{"formula": "intermetallic Pt2Pb5", "sg": "#166", "xc": "r2SCAN", "mean atomic volume [A^3/atom]": 27}
{"formula": "Ca5O4Se", "sg": "#12", "xc": "r2SCAN", "mean atomic volume [A^3/atom]": 17}
{"formula": "cadmium zinc telluride CdZnTe2", "sg": "#33", "xc": "Stillinger-Weber (force field)", "mean atomic volume [A^3/atom]": 31}
{"formula": "intermetallic Ir7Hg", "sg": "#225", "case": "(111)-plane biaxial strain: -1%", "xc": "r2SCAN", "mean atomic volume [A^3/atom]": 15}